DFT results

According to GGA-PBEsol, a (110) surface slab of TiNbMnRu (ca. 9 Å thick) has a density of electronic states g(E) within roughly 0.2 eV on either side of the Fermi level of 0.872 states/eV per atom.
According to r2SCAN+rVV10, the (100) surface of Hf2Co2In (space group P4/mbm) (7.1 Å film) has a density of electronic states g(E) within roughly 0.2 eV on either side of the Fermi level of 0.743 states/eV per atom.
At the GGA-PBEsol level, a Co₂Fe(101) slab (space group I4/mcm, tetragonal) (6.8 Å thin film) shows a density of electronic states g(E) within roughly 0.2 eV on either side of the Fermi level of 1.191 states/eV per atom, a spin polarization around the Fermi energy of -57.61 % and a largest local magnetic moment (spin contribution) of 2.806 μB.
At the HSE level, a ζ-V₄C₃(11-20) slab (7.2 Å thin film) shows a density of electronic states g(E) within roughly 0.2 eV on either side of the Fermi level of 0.405 states/eV per atom.
According to r²SCAN, an YFeSi(100) slab (space group P4/nmm, tetragonal) (6.0 Å thin film) has a density of electronic states g(E) within roughly 0.2 eV on either side of the Fermi level of 0.663 states/eV per atom, a spin polarization around the Fermi energy of -1.95 % and a largest local magnetic moment (spin contribution) of 2.430 μB.
At the GGA-PBEsol level, a Zr₂ZnIn(100) slab (space group I4/mmm, tetragonal) (4.3 Å thin film) shows a density of electronic states g(E) within roughly 0.2 eV on either side of the Fermi level of 1.835 states/eV per atom.
At the r2SCAN+D3(BJ) level, the (101) surface of Sc4TiIr5 (space group P4/mmm) (12.2 Å film) shows a density of electronic states g(E) within roughly 0.2 eV on either side of the Fermi level of 0.515 states/eV per atom.
According to HSE, a Ti₂ZnAl₃(100) slab (space group Cmmm, orthorhombic) (3.8 Å thin film) has a density of electronic states g(E) within roughly 0.2 eV on either side of the Fermi level of 0.632 states/eV per atom.
According to PBEsol+SOC, HfNbMnCo (space group F-43m, cubic) has a density of electronic states g(E) within roughly 0.2 eV on either side of the Fermi level of 0.632 states/eV per atom, a largest local magnetic moment (spin contribution) of 0.955 μB and a largest magnitude of the atomic orbital moment μL of 0.061 μB.
According to r²SCAN, the (10-11) surface of CaSn2Bi2 (space group R-3m) (11.6 Å film) has a density of electronic states g(E) within roughly 0.2 eV on either side of the Fermi level of 0.419 states/eV per atom.
According to GGA-PBEsol, a Ru₂NiGeSi₂(110) slab (space group P4/mmm, tetragonal) (8.4 Å thin film) has a density of electronic states g(E) within roughly 0.2 eV on either side of the Fermi level of 0.478 states/eV per atom.
According to HSE, a La₆AuAg₂(10-11) slab (space group P-3m1, trigonal) (8.5 Å thin film) has a density of electronic states g(E) within roughly 0.2 eV on either side of the Fermi level of 0.880 states/eV per atom.
According to r²SCAN, a Ti₄TaRu₃Al₂(110) slab (space group P4mm, tetragonal) (6.4 Å thin film) has a density of electronic states g(E) within roughly 0.2 eV on either side of the Fermi level of 0.637 states/eV per atom.
At the r2SCAN+SOC level, ScRuSi (space group P-62m, hexagonal) shows a density of electronic states g(E) within roughly 0.2 eV on either side of the Fermi level of 0.233 states/eV per atom.
According to r²SCAN, a HfZrN₂(001) slab (space group Pmmn, orthorhombic) (16.3 Å thin film) has a density of electronic states g(E) within roughly 0.2 eV on either side of the Fermi level of 0.304 states/eV per atom.
At the r²SCAN level, the (001) surface of Ti6CO2 (space group Pnnm) (17.8 Å film) shows a density of electronic states g(E) within roughly 0.2 eV on either side of the Fermi level of 0.678 states/eV per atom.